compound; space group; measured; functional; remark; formation energy per atom [eV per atom]
triclinic WCrCl₅F; P1; -; DFT-PBEsol; not the ground state; -1.0
rhombohedral NiCoLa₂O₆; R3̄; -; r2SCAN+rVV10; -; -2.6
cubic MnSTe; F4̄3m; -; DFT (r2SCAN); -; -0.4
TiPt2S2Se4; P3m1; -; r2SCAN+rVV10; doubtful: it includes the strain energy of another functional's geometry; -0.8
orthorhombic Au₄RbK₅BrCl; Imm2; -; r2SCAN+D4; doubtful: it includes the strain energy of another functional's geometry; -0.9
W5Cr; P4/mmm; -; PET-OMat-S (machine-learned potential); -; 0.0
trigonal Al₂Zn₂S₂Se₃; P3̄m1; -; r2SCAN+D3(BJ); -; -0.9
tetragonal Ca₂MgNBi; P4/mmm; -; DFT (LDA); -; -1.1
TiS2; Pca21; TiS2 (P-3m1): formation enthalpy -400.8 kJ/mol (298.15 K); hybrid DFT (HSE06); doubtful: it includes the strain energy of another functional's geometry; -1.2
tetragonal CaBaSi₄; I4̄m2; -; DFT (r2SCAN); -; -0.4
monoclinic Au₆Sb₃TeSe₂; Cm; -; N12; doubtful: it includes the strain energy of another functional's geometry; 0.1
tetragonal lead dioxide; I4/m; PbO2 (plattnerite, P42/mnm): formation enthalpy -277.4 kJ/mol (298.15 K); DFT (r2SCAN); -; -0.9
cubic Zn₂Mg₆N; Fm3̄m; -; DFT (r2SCAN); -; -0.2
ScTiCo4; F-43m; -; DFT (r2SCAN); -; -0.1
trigonal SiBiSe₃; P3̄1m; -; PET-OMat-S+D3(BJ) (machine-learned potential); -; -0.4
In3Al2As2NP2; Cm; -; optB86b-vdW; doubtful: it includes the strain energy of another functional's geometry; -0.3